Calculated properties

crystal & symmetry & case & method & result \\
\hline
Sr$_{3}$CaMn$_{2}$O$_{6}$(OH)$_{2}$ & P1 & - & r2SCAN+rVV10 & density 4.70 g/cm^3; formation energy with respect to competing phases 48 meV per atom; atomisation energy per atom 5.16 eV per atom \\
Ba2MgBiN & P4/mmm & - & r2SCAN+rVV10 & compression modulus 48 GPa \\
Lu$_{2}$Cr$_{3}$O$_{12}$ & I$\bar{4}$ & no spin & r2SCAN+U & density 2.88 g/cm^3 \\
LaAlN2 & I-42d & - & HSE & computed band-gap energy 3.24 eV \\